Computed values

PBEsol run on FeMn (Pnma) finished: elastic shear modulus = 188 GPa, E = 471 GPa
a learned potential, on a structure that the potential relaxed and DFT didn't run on CoMgSb₂ (Pnma) finished: mean atomic volume of the structure optimised with a machine-learned potential and not with DFT = 20.19 Å3/atom, formation energy from a machine-learning potential on its own relaxed structure without DFT relaxation = -0.208 eV per atom, MLIP energy above competing phases (MLIP-relaxed structure, no DFT relaxation) = 125 meV per atom
r2SCAN+U run on CaCu₃O₁₂Tc₃Ti (R3̄) finished: E_form = -1.9 eV per atom
r2SCAN+rVV10 run on Cr₂Si (P4₂/mmc) finished: density ρ = 6.30 g/cc, crystal binding energy relative to isolated atoms = 4.24 eV per atom, D(EF) = 0.584 per eV per atom
r2SCAN+rVV10 run on PtSb₂Si (C2/c) finished: E_form = -0.4 eV per atom
r2SCAN+U run on Ni₃O₄Zn (R3̄m) finished: E_form = -1.3 eV per atom
r2SCAN+U run on Mg2Ni2AlRuO8 (Cmm2) finished: E_form = -2.1 eV per atom
r2SCAN run on RbMgNbO4 (Pna21) finished: density ρ = 3.39 g/cc, energy above the lowest-energy combination of other phases = 63 meV per atom, crystal binding energy relative to isolated atoms = 5.62 eV per atom
r2SCAN+rVV10 run on La₂Mo₂Te₅ (P4/mmm) finished: E_form = -0.9 eV per atom
r2SCAN run on Ca₃NbO₅ (C2/m) finished: density ρ = 3.77 g/cc, energy above the lowest-energy combination of other phases = 132 meV per atom, crystal binding energy relative to isolated atoms = 6.03 eV per atom
r2SCAN+U run on Cr₁₄La₁₄O₃₉ (C2) finished: bulk modulus B0 = 168 GPa
r2SCAN run on SiY₂ (I4/mcm) finished: atomic volume = 26 Å3/atom